Computed values

## Hf0.75Zr0.25O2 with the tetragonal P42/nmc structure, relaxed lattice parameters and positions (zero stress), one Hf24Zr8O64 SQS, no configurational averaging
LDA results
remark: the same calculation in r2SCAN+rVV10 missed its lab check; functionals disagree widely
tr(ε^S)/3 (static, relative): 50.6
ε_min^S (static, smallest principal value): 18.6
intermediate principal static dielectric constant (strain-clamped): 65.8
largest eigenvalue of the static dielectric tensor at fixed strain: 67.4